Calculated properties

RPBE//rev-vdW-DF2 predicts that CH3CH2CH2CH2 adsorbed on the Co(0001) surface (remark: the same calculation in rev-vdW-DF2 missed its lab check) has a reaction energy of formation from gaseous CH4 and gaseous H2 of 3.60 eV.
r²SCAN+rVV10 gives the etch step (*O)(*Si)(*SiF)SiF + F(g) → (*Si)(*SiF)SiF2 + *O• (F• breaking the Si-O back bond, from the Si side; O inserted in one of its back bonds) on F-terminated Si(100)-(2×1), one F per dimer atom (1.18 nm² cell) (remark: not checked against measurements; other bonds change too) a reaction energy from the separated reactants to the product of -2.97 eV and a reaction energy from the separated reactants to the product, at the best site found of -3.00 eV.
HSE06 on r²SCAN geometries predicts that an In atom (bonded to 5 O and 1 H; to 6 O without the defect; 1.94 Å from the defect) at interstitial H (charge -1; as H on metal; nearest metals In at 1.9 Å, In at 1.9 Å, In at 3.1 Å, Zn at 3.1 Å and Zn at 3.2 Å) in a-InZnO (In:Zn = 1:2) (remark: such values missed their lab check, which had only other elements; a learned potential made the glass; usually not the lowest form at this charge) has an indium-115 quadrupolar coupling C_Q of -314 MHz.
r²SCAN-D4//ωB97X-D3(BJ) gives gaseous MoOCl(OEt) (name: chloro(ethoxo)oxomolybdenum) (remark: not checked against measurements) a first vertical ionization energy of 8.15 eV, an adiabatic ionization potential of 7.82 eV, an EA_v of 1.19 eV, an adiabatic electron affinity of 1.35 eV and a vertical detachment energy (VDE) of the anion of 1.46 eV.
r2SCAN gives H_O (one H on an O site) in amorphous In-Ga-Zn oxide with In:Ga:Zn = 2:3:1 (charge -1, with H bonded to Ga at 1.53 Å, and 2.59 Å from the nearest O) (remark: a learned potential made the glass; this method's wavenumbers just missed their lab check) a highest harmonic vibrational frequency of H of 2050 1/cm and a net atomic charge of H from Bader analysis of -0.33 e.
TASK gives an O vacancy with added N near the interface of amorphous Al2O3 on amorphous InGaZnO4 (1.6 Å into the amorphous InGaZnO4 from interface 2) (remark: one site in one model; the glass itself may hold the carrier; includes a wider rearrangement of the stack; an unsure charge correction; the same calculation in HSE06 missed its lab check) a thermodynamic transition level ε(+4/+3) relative to the valence band maximum of amorphous InGaZnO4 of 0.07 eV, a thermodynamic transition level ε(+3/0) relative to the valence band maximum of amorphous InGaZnO4 of 0.90 eV and a thermodynamic transition level ε(+3/-1) relative to the valence band maximum of amorphous InGaZnO4 of 0.88 eV.
r²SCAN-D4//ωB97X-D3(BJ) predicts that the gas-phase dissociative electron attachment e⁻ + CoEt(CO)3 → CoEt(CO)2⁻ (rearranged) + CO (remark: not checked against measurements; the double hybrid and the other functionals disagree) has a minimum energy thermochemically required for the reaction at 0 K of 0.46 eV.
r²SCAN+rVV10 predicts that a C atom (bonded to H and 2 C; one of 3 alike) of gaseous tris(acetylacetonato)iridium (Ir(acac)3) (isolated molecule) has a length of the C–H bond of 1.08 Å and a d(C–C) of 1.40 Å.
HSE06 + transition-state theory with a kT/h prefactor gives an N dangling bond bonded to two Si, close to the interface of Si3N4 on (001) Si (1.6 Å into the amorphous Si3N4 from interface 1, total charge 0, reaction: N-H → bare N + H on a nearby anion) (remark: one path at one site in one model; not checked against measurements) a log10(kf/s⁻¹) with zero-point energy correction at 125 °C of -3.6, a log10(kf/s⁻¹) with zero-point energy correction at 400 °C of 3.4, a base-10 logarithm of the reverse rate constant (s⁻¹) including zero-point energy at 125 °C of 10.8 and a base-10 logarithm of the reverse rate constant (s⁻¹) including zero-point energy at 400 °C of 11.9.
HISS gives oxygen interstitial in low-density a-InGaZnO4 with a density of 5.53 g cm⁻³ (at a site where it rests at charge 0 as a peroxide ion, with O bonded to Ga at 1.86 Å, and O bonded to Zn at 2.12 Å, Zn at 2.14 Å, In at 2.22 Å) (remark: a learned potential made the glass; not checked against measurements, and a related check on crystals missed; a single hole may be bound too weakly; one site in one model) a (0/-) defect level below the bottom of the conduction band of 0.18 eV, a (-/2-) defect level below the bottom of the conduction band of 1.84 eV, a (0/-) defect level above the top of the valence band of 3.38 eV and a (-/2-) defect level above the top of the valence band of 1.72 eV.
ωB97X-D3(BJ) gives gaseous MoEt⁺ (quintet, rearranged, cation of: ethylmolybdenum) a vibrational zero-point energy of 1.724 eV, a minimum harmonic frequency ω_min of 249 1/cm and a highest harmonic vibrational frequency of 3205 1/cm.
r²SCAN-D4//ωB97X-D3(BJ) gives the gas-phase ion-pair formation e⁻ + TaCl4(StBu) → TaCl3(StBu)⁺ + Cl⁻ + e⁻ (remark: not checked against measurements) a minimum energy thermochemically required for the reaction at 0 K of 6.56 eV.
RPBE on r²SCAN+rVV10 geometries gives (0001)-oriented wurtzite AlN between shorted (001)-oriented rhodium electrodes (8 cation planes thick, fcc Rh strained to fit the film, abrupt single-domain model) (remark: the same calculation in HSE06 missed its lab check) an electron Schottky barrier height with polarization pointing away from the interface of 2.87 eV, a φBn at the interface where P points from the film into the electrode of 2.80 eV, a hole barrier Φh at the interface with negative bound polarization charge of 1.47 eV and a depth of the valence-band maximum below the electrode Fermi level (P toward the interface) of 1.54 eV.
scalar-relativistic PBE0 gives a neutral Al atom interacting with a neutral As atom in vacuum (lowest electronic state found, head-on collision, by centre-of-mass energy) (remark: not checked against measurements) a turning-point distance for a collision energy of 1000 eV of 0.474 Å and a turning-point distance for a collision energy of 3000 eV of 0.314 Å.
r²SCAN+rVV10//rev-vdW-DF2 predicts that Sc(Me-amd)2 adsorbed on Sc/Si-terminated ScSi(010) (axes c < a < b) (Me-amd: N,N'-dimethylacetamidinate) (remark: the same calculation in rev-vdW-DF2 missed its lab check; the program warned about an electronic state) has a formation energy w.r.t. Sc(s) + CH4(g) + NH3(g) + H2(g) of 4.13 eV.
transition-state theory on optB88-vdW//r²SCAN+rVV10 predicts that the reaction Hf(NMe2)4 → Hf(NMe2)3* + NMe2* (Hf(NMe2)4 = tetrakis(dimethylamido)hafnium) at a full inhibitor layer of butanethiol (bound by BuSH → C4H9S* + ½ H2; 5.9 per nm²), less one molecule per cell, on clean Mo(110) (1.54 nm² cell, gas at 10 Pa) (remark: not checked against measurements; a surface atom is drawn up, over an unknown barrier; from a constrained structure, not a true saddle; the final products' energy is unknown; with estimated vibrations) has a log10(r_net / s⁻¹) per site at 150 °C, competing reactions neglected of -70.5, a log10(r_net / s⁻¹) per site at 250 °C, competing reactions neglected of -58.3 and a log10(r_net / s⁻¹) per site at 350 °C, competing reactions neglected of -49.9.